Calculated properties

Pd3Pt3Zn (P63/m) by r²SCAN -> ρ × λ (worst axis) 14.4 ×10⁻¹⁶ Ω m², spin polarization of the current 14 %
rhombohedral intermetallic LaYPd4Sn2 (R-3m) by r²SCAN -> tin electric field gradient (V_zz) 12.6 ×10²¹ V/m², quadrupole asymmetry parameter for tin 0.00
monoclinic indium vanadium bromide InVBr4 (C2/m) by HSE -> calculated energy band gap 0.33 eV
tetragonal intermetallic Zr3TaPd12 (P4/mmm) by r²SCAN -> saturation magnetization 0.031 T, spin polarization at E_F 29 %
Ge2VBr6 (C2/m) by r2SCAN+U+rVV10 shifted to the HSE06 gap -> 589 nm refractive index along an indicatrix axis inclined at 33° to a 2.32, refractive index n_b at 589 nm 2.43, index of refraction at 589 nm for light polarized 45° from the c-axis 2.44
SrAgAu2Al2 (P-3m1) by r²SCAN (remark: metallic, and in good metals electrons carry most of the heat) -> electron thermal conductivity k_e at 300 K (WF law) 72 W/(m·K), K/G 1.99, speed of longitudinal sound waves 3.86 km/s, shear wave velocity 2.11 km/s, mean sound velocity v_m 2.36 km/s, Debye temperature (Θ_D) 254 K, κ_ph,min 0.59 W/(m·K)
orthorhombic Bi3C2Y7 (Cmmm) by r2SCAN+rVV10 -> Y 4d electron count per atom (filled states) 2.1, C 2p electron count per atom (filled states) 3.3, barycentre of the filled part of the C 2p band referenced to the Fermi energy -2.66 eV, Bi 6s electron count per atom (filled states) 1.6, barycentre of the filled part of the Bi 6s band referenced to the Fermi energy -11.57 eV, Bi 6p electron count per atom (filled states) 3.7
monoclinic C6H6Br2Cl2CuN4 (C2/c) by r2SCAN+rVV10 shifted to the HSE06 gap -> static index of refraction (electronic only) 1.79, ε_inf 3.22, refractive index at 589 nm 1.87, static electronic birefringence 0.094, Δn at 589 nm 0.181, direct optical absorption onset E_onset at 1 μm⁻¹ 2.71 eV